First-principles data

At the r²SCAN+U level, TiTaO4 [I41md] shows a Vzz(Ti) of 3.33 ×10²¹ V/m², a quadrupole asymmetry parameter for titanium of 0.06, a magnitude of the Ti quadrupole coupling constant of 19.9 MHz, a frequency of the uppermost Ti NQR line of 4.26 MHz, a Vzz(Ta) of -10.6 ×10²¹ V/m² and a quadrupole asymmetry parameter for tantalum of 0.38.
According to r²SCAN, CrMnFeGe [F-43m] has a 4s orbital population per Ge atom (occupied states) of 1.4, a mean energy of the filled germanium 4s states measured from the Fermi level of -9.83 eV, a 4p orbital population per Ge atom (occupied states) of 3.3 and a mean energy of the filled germanium 4p states measured from the Fermi level of -4.20 eV.
According to r²SCAN, Sc4AuGeC [Cmcm] has an E_f of -0.77 eV per atom.
According to r²SCAN, Ca7RuN6 [Pbcn] has a ⟨q_Bader⟩(Ca) of 1.38 e, a ⟨q_Bader⟩(Ru) of 1.02 e and a ⟨q_Bader⟩(N) of -1.78 e.
According to r²SCAN+rVV10 shifted to the HSE06 gap, PrH2Cl [R-3m] has an ordinary index no at 589 nm (E ⊥ c) of 2.41 and a n (E ∥ c, λ = 589 nm) of 2.11.
At the r²SCAN level, Hf5Ge2Si2 [Cmce] shows a mean Hf Bader volume of 15.0 Å3, a mean Ge Bader volume of 24.7 Å3 and a mean Si Bader volume of 21.0 Å3.
According to r²SCAN+rVV10 shifted to the HSE06 gap, RbCdSb [P63/mmc] has a calculated absorption edge offset above Eg of 0.02 eV, an E_onset (direct absorption, α = 10/μm) of 1.12 eV, a coefficient of direct absorption for 589 nm light of 11 per μm and an ideal solar cell efficiency for a 0.5 μm thick absorber with direct absorption only of 24.4 %.
According to r²SCAN+rVV10, Ba6BiPo2I3 [C2/m] has a 5p orbital population per Ba atom (occupied states) of 6.0, a mean energy of the filled barium 5p states measured from the Fermi level of -15.09 eV, a 6s orbital population per Bi atom (occupied states) of 1.8, a mean energy of the filled bismuth 6s states measured from the Fermi level of -10.57 eV, a 6p orbital population per Bi atom (occupied states) of 5.0 and a mean energy of the filled bismuth 6p states measured from the Fermi level of -2.05 eV.
According to r²SCAN+rVV10, CsCeSe2 [P63/mmc] has a Vzz(Cs) of -12.7 ×10²¹ V/m², a quadrupole asymmetry parameter for cesium of 0.00, a magnitude of the Cs quadrupole coupling constant of 1.05 MHz, a frequency of the uppermost Cs NQR line of 0.226 MHz, a Vzz(Se) of 0.41 ×10²¹ V/m² and a quadrupole asymmetry parameter for selenium of 0.04.
At the r²SCAN level, HfTi2MnCo8 [R3m] shows a Hf-site μ_spin magnitude (incl. SOC) of 0.30 μ_B, a Ti-site μ_spin magnitude (incl. SOC) of 0.77 μ_B, a Mn-site μ_spin magnitude (incl. SOC) of 3.75 μ_B and a net spin magnetisation including spin-orbit coupling of 13.18 μB per formula unit.
At the r²SCAN level, Ta3S4 [C2/m] shows a d(log moment)/d(log volume) of 9.32 and a K of 121 GPa.
According to r²SCAN, SrDyAl3O7 [Cmm2] has a V/N of 12.9 Å³ per atom.
According to r²SCAN, HfAg2Zn3 [P4/mmm] has a hafnium 5d density of states at the Fermi energy per eV per hafnium atom of 1.08, a silver 4d density of states at the Fermi energy per eV per silver atom of 0.036 and a zinc 3d density of states at the Fermi energy per eV per zinc atom of 0.010.
According to r²SCAN+rVV10, SrPd2Bi [R-3m] has a Fermi-level density of states of 0.53 per eV per atom.
According to r²SCAN, TiMn2 [P63/mmc] has a CIELAB lightness L* of 79, an a* of 2, a yellowness (b*) of 2 and a CIELAB chroma C* of 3.
According to r²SCAN, Sc8PSe4S3 [R-3m] has a CIELAB lightness L* of 66, an a* of 12, a yellowness (b*) of 37 and a CIELAB chroma C* of 38.
According to r²SCAN, ScTi2ZnC [P4/mmm] has an average imaginary part of the interband relative permittivity (800–2500 nm) of 18.
At the r²SCAN level, CaPd2B [P6222] shows a magnitude of the Pd quadrupole coupling constant of 112 MHz, a frequency of the uppermost Pd NQR line of 30.3 MHz, a Vzz(B) of -0.94 ×10²¹ V/m², a quadrupole asymmetry parameter for boron of 0.81, a magnitude of the B quadrupole coupling constant of 0.920 MHz and a frequency of the uppermost B NQR line of 0.508 MHz.
At the r²SCAN + SOC level, Bi2O3 [P21/c] shows a SOC-induced valence-band spin splitting of 0.00 meV, a k-linear spin-splitting coefficient of the valence band of 0.00 eV Å, a magnitude of the conduction-band spin splitting of 0.00 meV and a conduction band spin splitting parameter αc of 0.00 eV Å.
At the r²SCAN level, magnesium hydride [Pbca] shows an average electron effective mass of 0.62 m_e.
According to r²SCAN, PbZrV2O8 [P-3m1] has a ⟨q_Bader⟩(Pb) of 1.56 e, a ⟨q_Bader⟩(Zr) of 2.75 e, a ⟨q_Bader⟩(V) of 2.28 e and a ⟨q_Bader⟩(O) of -1.11 e.
At the r²SCAN level, NbPd9Au2 [P4/mmm] shows a niobium 4d density of states at the Fermi energy per eV per niobium atom of 0.92, a palladium 4d density of states at the Fermi energy per eV per palladium atom of 0.72 and a gold 5d density of states at the Fermi energy per eV per gold atom of 0.27.
At the r²SCAN level, RbCd(NO2)3 [R3] shows an incompressibility of 36 GPa.
At the r²SCAN level, V3FeCo4 [Amm2] shows an E_f of -0.02 eV per atom.
At the r²SCAN level, YGa3 [R-3m] shows a plasma frequency ωp of 3.66 eV, an rms electron group velocity at EF of 6.04 ×10⁵ m/s, a ρ0λ product of 24.8 ×10⁻¹⁶ Ω m², a min. plasma freq. of 3.32 eV, a highest plasma frequency ωp in any direction of 4.26 eV and a resistivity–mean free path product along the best axis of 20.1 ×10⁻¹⁶ Ω m².
At the r²SCAN level, Mg2Cu3Al [P63/mmc] shows a ρλ along the worst axis of 17.1 ×10⁻¹⁶ Ω m².
At the r²SCAN+rVV10 level, LaYScTe3 [P21/m] shows a saturation magnetic polarisation Js of 0.087 T and a Fermi-level spin polarization of 47 %.
At the HSE level, LiMgVF6 [P42nm] shows a magnitude of the largest V magnetic moment within atomic spheres of 1.55 μ_B.
At the r²SCAN level, La4Au [I4/mmm] shows an incompressibility of 37 GPa.
According to r²SCAN, Cu3Co3Se8 [R-3m] has a volume-normalized absorption cross section of a small nanosphere in water (400–700 nm) of 19 μm²/μm³ and a volume-normalized absorption cross section of a small nanosphere in water (700–1350 nm) of 6.7 μm²/μm³.
According to r²SCAN, Y3In2Al [P4/mmm] has a modulus of rigidity of 27.6 GPa, a Young modulus of 72.3 GPa, a ν of 0.31, a density ρ of 5.70 g cm⁻³, a K of 63.6 GPa and a universal anisotropy index A^U of 5.0.
According to r²SCAN+rVV10, C6H9BrN2O6P2 [P-1] has an E_hull of 213 meV/atom, an E_coh of 4.70 eV per atom and a density ρ of 2.07 g cm⁻³.